Calculations on the (In_Ga–Be_Ga) defect complex in gallium nitride GaN (charge 0, spin 1/2, about C1 symmetry, nucleus: Ga with 4 N at 1.93 to 1.95 Å, 1.94 Å from the atom with the most spin) with HSE (remark: the isotropic part lacks core polarization) yield a smallest-magnitude principal value of the ⁶⁹Ga hyperfine tensor of -95.6 MHz, an intermediate-magnitude principal value of the ⁶⁹Ga hyperfine tensor of -95.9 MHz and a ⁶⁹Ga principal hyperfine coupling constant (largest in magnitude) of -97.6 MHz.